freestanding (-111)-oriented monoclinic Hf0.5Zr0.5O2 (P21/c) thin film with a thickness of 5 cation layers, Hf and Zr on alternating planes, each surface covered with 5 H2O per 44 Å² cell
functional: r2SCAN+rVV10
remark: not checked against measurements; some molecules are loosely bound and turn easily; sensitive to the arrangement of H; the k-mesh can miss a band edge
electron affinity Eea of the termination with the higher vacuum energy, using the bulk conduction band edge: 1.66 eV
bulk-based EA of the surface with the lower E_vac: 1.58 eV

free-standing (101) slab of polar orthorhombic (Pca21) ZrO2 with 4 cation layers, polar axis along c, 3 H2O adsorbed on each surface and 1 H⁺ transferred from the positive to the negative surface per 37 Å² cell
functional: one-shot HSE06 on r2SCAN+rVV10 orbitals and geometries
remark: not checked against measurements; sensitive to the arrangement of H; the k-mesh can miss a band edge
E_vac − E_CBM(bulk) at the positive polar face: 0.70 eV
electron affinity from the bulk CBM at the negative polar surface: 1.05 eV

free-standing (100) slab of polar orthorhombic (Pca21) HfO2 with 6 cation layers, polar axis along c, clean surfaces
functional: one-shot HSE06 on r2SCAN+rVV10 orbitals and geometries
remark: not checked against measurements; the k-mesh can miss a band edge
electron affinity from the bulk CBM, averaged over both surfaces: 2.55 eV